Calculated properties

ScPd2Zn3 in No. 99 by rVV10 (remark: doubtful: it includes the strain energy of another functional's geometry) => ΔEf -0.47 eV atom⁻¹